| compound | space group | method | ΔE_f [eV atom⁻¹] |
|---|---|---|---|
| Ruddlesden-Popper Fe2La2BaO7 | - | PBE+U | -2.9 |
| rhombohedral SnZn3MgO6 | R3m | DFT-PBE | -1.6 |